compound & symmetry & system & theory & relative DMFT spectral weight of the magnetic ions at the poorer gap edge (taken as 0 for no gap or a gap set by a wide band) [%] \\
\hline
KTi(CN2)2 & R-3m & double counting: fixed, bands: r2scan, kelvin: 600 & r²SCAN+DMFT at 600 K with a fixed double counting & 90 \\
C3 Fe4 Mn1 & Cmcm & double counting: fixed, bands: pbesol, kelvin: 600 & PBEsol+DMFT at 600 K with a fixed double counting & 0.00 \\
Mg6 Na1 Ni1 O8 & I4/mmm & double counting: following, bands: r2scan, kelvin: 600 & r²SCAN+DMFT at 600 K & 50 \\
rutile NbO2 & P42/mnm & - & PBEsol+DMFT at 600 K & 0.00 \\